Calculated properties

the reaction MoO(CH3)Cl* → MoOCl* + CH3* on Mo(110) | harmonic transition-state theory on optB88-vdW//rev-vdW-DF2 (remark: the same calculation in rev-vdW-DF2 missed its lab check on barriers; an earlier saddle may be higher) | log10 of the forward rate constant in s⁻¹ at 200 °C: 12.1 | log10 of the forward rate constant in s⁻¹ at 300 °C: 12.2 | log10 of the forward rate constant in s⁻¹ at 400 °C: 12.3 | log10 of the reverse rate constant in s⁻¹ at 300 °C, per site at unit coverages: 6.9
P_Si–H complex near the Si(001)/SiO2 interface, in the silicon, 3.7 Å away from interface 1 | HSE06 (remark: one site in one model; not checked against measurements) | binding energy referenced to a single H atom in vacuum (p-type limit with EF at the Si VBM, positive for exothermic binding): 1.21 eV | binding energy Eb with respect to a free H atom (EF at Si mid-gap, Eb > 0 if bound): 1.36 eV | dissociation energy to release a free H atom with the Fermi level at the CBM of Si (positive if bound): 1.93 eV
GaN(10-10), with one OH on each top Ga and one H on each top N, etch step *Ga + *OH + HBr(g) → *Ga-Br + H2O(g) (HBr turning OH into H2O), 0.99 nm² cell | rev-vdW-DF2//r²SCAN+rVV10 (remark: not checked against measurements; a higher saddle may lie on the way; the saddle covers only a later part of the step) | activation energy relative to the start of the reaction path: 0.30 eV | TS energy relative to isolated reactants: -0.66 eV | overall activation energy (maximum energy rise from any state to any later state, desorption included): 0.64 eV
a-WO3 surface (4.1 OH nm⁻²) representing the native oxide of tungsten, reaction [C4H9S]* + MoCl5 → Cl* + [C4H9S]MoCl4 at a full inhibitor layer of butanethiol (bound by BuSH + OH* → C4H9S* + H2O; 4.1 per nm²), less one molecule per cell,, 1.46 nm² supercell | rev-vdW-DF2//r²SCAN+rVV10 (remark: not checked against measurements; one patch of a glass that a learned potential made) | reaction energy to the fully separated products, referenced to the separated reactants: -0.24 eV